[DFT (r2SCAN)] diffusion of the substitutional Si–V_Al complex along the [1-10]-axis Σ3 (112) symmetric tilt grain boundary of RhAl (CsCl type) (remark: not checked against measurements): activation energy for migration along [1-10] = 1.94 eV, activation energy for migration along [11-1] = 2.43 eV, excess migration barrier over bulk for the easiest direction = -0.42 eV, migration barrier in the easiest direction minus the bulk's, plus the segregation energy = -0.40 eV
[RPBE on r2SCAN geometries] ZrSi2 (zirconium disilicide) (Cmcm), Rh interstitial migration, lattice parameters ordered b > a > c (remark: not checked against measurements): E_m along [100] = 2.92 eV, barrier to migration parallel to the (010) plane = 2.94 eV, E_m (3D), upper bound = 5.27 eV, solution energy at the highest saddle point, relative to bulk Rh = 1.75 eV
[optB86b-vdW on r2SCAN geometries] Mo2C (Pbcn), V migration by the interstitial mechanism, axes a < c < b (remark: not checked against measurements): E_m along [001] = 1.01 eV, migration energy for three-dimensional diffusion = 1.61 eV, solution energy at the highest saddle point, relative to bulk V = 4.85 eV
[optB86b-vdW on r2SCAN geometries] Mo3Si (Pm-3n), Sb migration by the vacancy mechanism, on Mo's site, paired with a vacancy of Mo (remark: not checked against measurements; an upper bound; activation energies built on it missed their lab check): migration energy for three-dimensional diffusion = 2.90 eV, highest saddle-point energy for solute jumps, relative to the most stable solute–vacancy pair = 2.69 eV
[DFT (PBEsol)] diffusion of the pair of substitutional Al and a vacancy on Si sites along the (113) twin boundary in C54 TiSi2, axis convention a < b < c (shortest to longest) (remark: not checked against measurements; may depend on the cell's width): activation energy for migration along [1-10] = 1.46 eV, in-plane diffusion barrier normal to [1-10] = 2.46 eV, excess migration barrier over bulk for the easiest direction = 0.66 eV, migration barrier in the easiest direction minus the bulk's, plus the segregation energy = -1.95 eV
[PBEsol on r2SCAN geometries] Ag (silver) (Fm-3m), vacancy-mediated Os diffusion, substitutional on the Ag site, paired with V_Ag (remark: not checked against measurements): migration energy for three-dimensional diffusion = 1.68 eV, highest saddle-point energy for solute jumps, relative to the most stable solute–vacancy pair = 1.68 eV, vacancy–solute binding energy, positive for attraction = 0.03 eV
[DFT (r2SCAN)] OsAl (Pm-3m), vacancy-mediated In diffusion, substitutional on the Os site, paired with V_Os (remark: not checked against measurements; an upper bound; activation energies built on it missed their lab check): migration energy for three-dimensional diffusion = 3.08 eV, highest saddle-point energy for solute jumps, relative to the most stable solute–vacancy pair = 2.18 eV
[DFT (r2SCAN)] TiC (titanium carbide) (Fm-3m), Be interstitial migration (remark: not checked against measurements): migration energy for three-dimensional diffusion = 2.07 eV, solution energy at the highest saddle point, relative to bulk Be = 4.44 eV
[DFT (r2SCAN)] RuSi (ruthenium monosilicide) (Pm-3m), vacancy-mediated Na diffusion, substitutional on the Si site, paired with V_Si (remark: not checked against measurements; activation energies built on it missed their lab check): migration energy for three-dimensional diffusion = 2.31 eV, highest saddle-point energy for solute jumps, relative to the most stable solute–vacancy pair = 2.31 eV
[DFT (r2SCAN)] MoC (molybdenum monocarbide) (P-6m2), Au interstitial migration (remark: not checked against measurements): barrier to migration parallel to the (001) plane = 2.48 eV, E_m (3D), upper bound = 3.51 eV, solution energy at the highest saddle point, relative to bulk Au = 13.93 eV, true interstitial energy above the ground-state configuration on a host lattice site = 1.86 eV, direct interstitial hopping barrier (no intermediate substitutional configuration) = 4.06 eV
[DFT (r2SCAN)] Au (gold) (Fm-3m), vacancy-mediated K diffusion, substitutional on the Au site, paired with V_Au (remark: not checked against measurements): migration energy for three-dimensional diffusion = 0.49 eV, highest saddle-point energy for solute jumps, relative to the most stable solute–vacancy pair = 0.49 eV, vacancy–solute binding energy, positive for attraction = 0.41 eV
[DFT (PBEsol)] diffusion of the interstitial H along the Σ5 (310)[001] symmetric tilt grain boundary in θ-CuAl2 (remark: not checked against measurements): activation energy for migration along [001] = 0.03 eV, activation energy for migration along [1-30] = 0.48 eV, excess migration barrier over bulk for the easiest direction = 0.02 eV, migration barrier in the easiest direction minus the bulk's, plus the segregation energy = 0.02 eV
[DFT (r2SCAN)] diffusion of the pair of substitutional As and a vacancy on Si sites along the (211) twin boundary in C11b WSi2 (remark: not checked against measurements): activation energy for migration along [1-20] = 1.61 eV, activation energy for migration along [21-5] = 1.61 eV, excess migration barrier over bulk for the easiest direction = 0.61 eV
[RPBE on r2SCAN geometries] Ir (iridium) (Fm-3m), vacancy-mediated Sb diffusion, substitutional on the Ir site, paired with V_Ir (remark: not checked against measurements): migration energy for three-dimensional diffusion = 2.50 eV, highest saddle-point energy for solute jumps, relative to the most stable solute–vacancy pair = 0.69 eV, vacancy–solute binding energy, positive for attraction = 0.58 eV
[DFT (PBEsol)] diffusion of the interstitial Cu in bulk WC-type TaN (remark: not checked against measurements; a path might leave an antisite behind): energy barrier for migration = 4.20 eV
[optB86b-vdW on r2SCAN geometries] IrAl (Pm-3m), vacancy-mediated Fe diffusion, substitutional on the Al site, paired with V_Al (remark: not checked against measurements; activation energies built on it missed their lab check): migration energy for three-dimensional diffusion = 2.64 eV, highest saddle-point energy for solute jumps, relative to the most stable solute–vacancy pair = 2.64 eV
[optB86b-vdW on r2SCAN geometries] NbSi2 (niobium disilicide) (P6222), vacancy-mediated Ga diffusion, substitutional on the Si site, paired with V_Si (remark: not checked against measurements; activation energies built on it missed their lab check): barrier to migration parallel to the (001) plane = 0.73 eV, E_m (3D), upper bound = 0.79 eV, highest saddle-point energy for solute jumps, relative to the most stable solute–vacancy pair = 0.54 eV
[optB86b-vdW on r2SCAN geometries] VN (vanadium nitride) (P-6m2), Nb interstitial migration (remark: not checked against measurements): barrier to migration parallel to the (001) plane = 3.02 eV, E_m (3D), upper bound = 3.28 eV, solution energy at the highest saddle point, relative to bulk Nb = 12.63 eV, true interstitial energy above the ground-state configuration on a host lattice site = 2.48 eV, direct interstitial hopping barrier (no intermediate substitutional configuration) = 2.29 eV
[DFT (r2SCAN)] Ni2Al3 (P-3m1), Zr migration by the vacancy mechanism, on Ni's site, paired with a vacancy of Ni (remark: not checked against measurements; an upper bound; activation energies built on it missed their lab check): barrier to migration parallel to the (001) plane = 2.59 eV, E_m (3D), upper bound = 2.73 eV, highest saddle-point energy for solute jumps, relative to the most stable solute–vacancy pair = 1.39 eV
[RPBE] cubic zirconium nitride, Pd–vacancy pair moving on the Zr sublattice, path: the lowest for long-range travel (remark: not checked against measurements): diffusion energy barrier = 2.64 eV
[PBEsol on r2SCAN geometries] Nb4N3 (I4/mmm), vacancy-mediated Cr diffusion, substitutional on the Nb site, paired with V_Nb (remark: not checked against measurements; activation energies built on it missed their lab check): barrier to migration parallel to the (001) plane = 3.13 eV, E_m (3D), upper bound = 4.02 eV, highest saddle-point energy for solute jumps, relative to the most stable solute–vacancy pair = 1.99 eV
[DFT (r2SCAN)] NiSi (Pnma), Pt migration by the vacancy mechanism, starting from Pt on Si's site and a vacancy of Si, whose lowest pair has Pt moved to Ni's site, axes b < a < c (remark: not checked against measurements; activation energies built on it missed their lab check): E_m along [010] = 1.38 eV, E_m (3D), upper bound = 1.87 eV, highest saddle-point energy for solute jumps, relative to the most stable solute–vacancy pair = 1.38 eV
[RPBE on r2SCAN geometries] NbB2 (niobium diboride) (P6/mmm), vacancy-mediated W diffusion, substitutional on the Nb site, paired with V_Nb (remark: not checked against measurements; activation energies built on it missed their lab check): barrier to migration parallel to the (001) plane = 5.55 eV, E_m (3D), upper bound = 7.96 eV, highest saddle-point energy for solute jumps, relative to the most stable solute–vacancy pair = 5.28 eV
[hybrid DFT (HSE06)] CaF2 (calcium fluoride) (Fm-3m), Hf interstitial migration, path: the lowest for long-range travel, charge +2 (remark: not checked against measurements): diffusion energy barrier = 2.68 eV
[hybrid DFT (HSE06)] rutile SnO2 (P42/mnm), Sb migration by the interstitial mechanism, path: the lowest for long-range travel along one line, charge +3 (remark: not checked against measurements): diffusion energy barrier = 1.57 eV, migration volume ΔV_m = ∂E_m/∂P = -2.9 Å³, slope of migration energy vs. tensile biaxial strain in the (001) plane = 169 meV/%, change in migration barrier per unit tensile strain, uniaxial stress along [100] = 35 meV/%
[optB86b-vdW on r2SCAN geometries] HfN (hafnium nitride) (Fm-3m), vacancy-mediated Os diffusion, substitutional on the Hf site, paired with V_Hf (remark: not checked against measurements; activation energies built on it missed their lab check): migration energy for three-dimensional diffusion = 2.89 eV, highest saddle-point energy for solute jumps, relative to the most stable solute–vacancy pair = 2.89 eV
[optB86b-vdW on r2SCAN geometries] IrSi (iridium monosilicide) (Pnma), vacancy-mediated Cr diffusion, Ir-site species + V_Ir pair, cell setting with b < a < c (remark: not checked against measurements; activation energies built on it missed their lab check): E_m along [010] = 2.83 eV, E_m (3D), upper bound = 2.95 eV, highest saddle-point energy for solute jumps, relative to the most stable solute–vacancy pair = 2.95 eV
[RPBE on r2SCAN geometries] Ru2Al3 (I4/mmm), vacancy-mediated Zr diffusion, substitutional on the Al site, paired with V_Al (remark: not checked against measurements; a lower, disordered structure isn't counted; an upper bound; activation energies built on it missed their lab check): barrier to migration parallel to the (001) plane = 1.26 eV, E_m (3D), upper bound = 3.46 eV, highest saddle-point energy for solute jumps, relative to the most stable solute–vacancy pair = 0.69 eV
[RPBE on r2SCAN geometries] Ni2Si (dinickel silicide) (Pnma), vacancy-mediated Sb diffusion, from Sb_Ni plus V_Ni, ground-state pair has Sb moved to the Si sublattice, lattice parameters b < a < c (remark: not checked against measurements; an upper bound; activation energies built on it missed their lab check): E_m along [010] = 1.32 eV, upper bound on the migration barrier within the (001) plane = 1.41 eV, E_m (3D), upper bound = 1.43 eV, highest saddle-point energy for solute jumps, relative to the most stable solute–vacancy pair = 0.96 eV
[DFT (r2SCAN)] Mo3Al (Pm-3n), Ag migration by the vacancy mechanism, on Mo's site, paired with a vacancy of Mo (remark: not checked against measurements; an upper bound; activation energies built on it missed their lab check): E_m along [010] = 3.72 eV, E_m (3D), upper bound = 4.18 eV, highest saddle-point energy for solute jumps, relative to the most stable solute–vacancy pair = 2.45 eV
[DFT (r2SCAN)] TiN (Fm-3m), Cd migration by the vacancy mechanism, on N's site, paired with a vacancy of N (remark: not checked against measurements; activation energies built on it missed their lab check): migration energy for three-dimensional diffusion = 3.37 eV, highest saddle-point energy for solute jumps, relative to the most stable solute–vacancy pair = 1.65 eV
[PBEsol on r2SCAN geometries] Ta2AlC (P63/mmc), vacancy-mediated Zn diffusion, substitutional on the Al site, paired with V_Al (remark: not checked against measurements; activation energies built on it missed their lab check): barrier to migration parallel to the (001) plane = 0.69 eV, highest saddle-point energy for solute jumps, relative to the most stable solute–vacancy pair = 0.58 eV